Simulation summary

trigonal MnFe$_4$Co [P3m1], neutral Mn-on-Co antisite defect, 54-atom cell, chemical potentials of the pure elements by PBEsol -> formation enthalpy -0.40 eV
orthorhombic W$_3$Mo$_5$N$_4$ [Pmm2], neutral Mo vacancy (site 2 of 5), 24-atom cell, chemical potentials of the pure elements by PBEsol -> formation enthalpy 1.34 eV
triclinic Ga$_4$Al$_3$As$_7$ [P1], neutral Al-on-Ga antisite defect (site 1 of 2), 42-atom cell, chemical potentials of the pure elements by PBEsol -> formation enthalpy -0.25 eV
monoclinic Ag$_2$SnSe$_3$ [Cm], neutral Se vacancy (next to 3 Ag and 1 Sn), 36-atom cell, chemical potentials of the pure elements by PBEsol -> formation enthalpy 1.03 eV
orthorhombic Ca$_5$NbN$_4$F$_2$ [Amm2], neutral F vacancy, 36-atom cell, chemical potentials of the pure elements by LDA (remark: doubtful: it includes the strain energy of another functional's geometry) -> formation enthalpy 5.91 eV
Ga6P4AsSb [Pm], neutral Sb-on-Ga antisite (site 4 of 6), 24-atom cell, from the pure elements by r²SCAN+D4+SOC -> formation enthalpy 2.75 eV
tetragonal Ca$_2$PdZn$_7$ [P$\bar{4}$m2], neutral Pd-on-Zn antisite defect (site 1 of 5), 30-atom cell, chemical potentials of the pure elements by PET-OMat-S (machine-learned potential) -> formation enthalpy -0.76 eV
tetragonal La$_2$Ni$_3$GaGe$_4$ [P$\bar{4}$m2], neutral Ge self-interstitial, 30-atom cell, chemical potentials of the pure elements by r2SCAN -> formation enthalpy 2.54 eV
orthorhombic CaCuO$_2$ [Cmcm], neutral Ca vacancy, 32-atom cell, chemical potentials of the pure elements by r²SCAN+D3(BJ)-ATM -> formation enthalpy 6.29 eV
trigonal Cd$_2$HgZn$_3$Se$_6$ [P3m1], neutral H in an interstitial position, 36-atom cell, chemical potentials of the pure elements by MACE-MPA-0 (machine-learned potential) -> formation enthalpy 1.27 eV
monoclinic WTi$_2$SnS$_8$ [C2/m], neutral Sn-on-Ti antisite defect, 36-atom cell, chemical potentials of the pure elements by PBEsol -> formation enthalpy 3.09 eV
trigonal Ru$_2$BiO$_6$ [P$\bar{3}$1m], neutral Bi self-interstitial, 27-atom cell, chemical potentials of the pure elements by optPBE-vdW (remark: doubtful: it includes the strain energy of another functional's geometry) -> formation enthalpy 2.06 eV
hexagonal Hf$_5$Ga$_3$ [P6$_3$/mcm], neutral Ga self-interstitial, Ga-rich limit, 32-atom supercell by PBEsol -> formation enthalpy 0.09 eV
V6Al2C [Immm], neutral Al vacancy, 36-atom cell, from the pure elements by r2SCAN -> formation enthalpy 3.88 eV
rhombohedral CoNi$_3$Si$_4$ [R3], neutral Si-on-Ni antisite defect, 32-atom cell, chemical potentials of the pure elements by MACE-MPA-0 (machine-learned potential) -> formation enthalpy 3.42 eV
monoclinic TiRu$_3$O$_8$ [P2/m], neutral Ti vacancy, 48-atom cell, chemical potentials of the pure elements by PBEsol -> formation enthalpy 9.28 eV
trigonal PbSi$_5$Ge$_6$ [P3m1], neutral Ge vacancy (site 2 of 6), 36-atom cell, chemical potentials of the pure elements by PBEsol (remark: doubtful: the cell's symmetry or starting geometry may have kept it from a lower structure) -> formation enthalpy -0.44 eV
tetragonal ScZr$_4$Zn$_5$ [P4/mmm], neutral Zn-on-Zr antisite defect (site 2 of 2), 40-atom cell, chemical potentials of the pure elements by PET-OMat-S (machine-learned potential) -> formation enthalpy 0.45 eV
hexagonal Mg$_3$Y$_3$PtSi$_2$ [P$\bar{6}$2m], neutral Si self-interstitial, 27-atom cell, chemical potentials of the pure elements by OFR2 (remark: doubtful: it includes the strain energy of another functional's geometry) -> formation enthalpy 1.93 eV
monoclinic Pb$_2$Ti$_4$O$_9$F$_2$ [C2/m], neutral Pb self-interstitial, 34-atom cell, chemical potentials of the pure elements by SevenNet-0 (machine-learned potential) -> formation enthalpy 3.71 eV
tetragonal CaMnIn$_5$ [P4/mmm], neutral In vacancy (12-fold site), 28-atom cell, chemical potentials of the pure elements by PET-OMat-S (machine-learned potential) -> formation enthalpy 0.90 eV
trigonal Zr$_3$CoPtNiAl$_3$ [P3], neutral Zr vacancy, 27-atom cell, chemical potentials of the pure elements by PET-OMat-S (machine-learned potential) -> formation enthalpy 3.27 eV
orthorhombic La$_2$RhGe [Amm2], neutral Rh self-interstitial, 24-atom cell, chemical potentials of the pure elements by HSE06 (remark: doubtful: it includes the strain energy of another functional's geometry) -> formation enthalpy -0.07 eV
RhPt2 [I4/mmm], neutral H interstitial, 27-atom cell, Pt-rich by PBEsol -> formation enthalpy 0.48 eV